DFT results

Crystal; Space group; Functional; Mg₄AsCl₅–Mg₄AsBr₅ mixing energy (P-62m endmembers as reference) [meV per atom]; Hole eff. mass (directional harmonic avg.) [m0]; Modulus of rigidity (Hill average) [GPa]; VRH Young's modulus [GPa]; C11 [GPa]; C12 [GPa]
Mg₄AsBr₃Cl₂; P-62m, #189; LDA; -9.468; 2.801; 10.38; 28.60; 53.29; 47.43